low-cristobalite SiO₂(101) carrying 4.9 single (Q³) SiOH groups per 100 Å², reaction O-H* + Si(OMe)4 + H2O → O-Si(OMe)3* + MeOH + H2O (first ligand exchange), simulation cell of area 1.63 nm² by HSE06-D3(BJ)//r2SCAN+rVV10 (remark: the saddle covers only part of the step) → theoretical gap of the thin slab with its surface states (at the transition state) 6.24 eV
gaseous MnCp(CO)2(N2), name: dicarbonyl(cyclopentadienyl)(dinitrogen)manganese by ωB97X-D3(BJ) → Cp-Mn-N angle 123 degrees
step Al(CH₃CH(CH₂)CH₃)3* ⟶ Al(CH₃CH(CH₂)CH₃)2* + CH₃CH(CH₂)CH₃* over Al/Ni-terminated NiAl(110) bearing 6.1 × 10¹⁴ Cl atoms cm⁻², A = 1.64 nm² by RPBE//rev-vdW-DF2 (remark: the layer rearranges into a higher form than its reference, and a lower one may exist; an adsorbed state may be short-lived; it may split as it lands; the saddle has no imaginary mode on a rigid slab; the search may have missed a lower arrangement of the layer; the saddle is mainly another motion than the bond's breaking; the reactant is unbound in this method, so this means little) → activation barrier from the adsorbed reactant 0.68 eV
amorphous In-Zn oxide (In:Zn = 1:1), In atom (bonded to 5 O; to 6 O without the defect; 2.83 Å from the defect) at an O vacancy with one H 2.0 Å away (charge -1; as H on metal; the missing O was bonded to 3 In and 1 Zn; the metals nearest to the vacant site are Zn at 1.5 Å, In at 2.0 Å, In at 2.3 Å, In at 2.8 Å and In at 3.0 Å) by r²SCAN (remark: such values missed their lab check, which had only other elements; a learned potential made the glass; it may ionize in a larger cell; metals trap two of the electrons, and in HSE06 such forms are almost never as stable as charge +1) → quadrupole coupling C_Q of ¹¹⁵In 179 MHz, field-gradient asymmetry η 0.38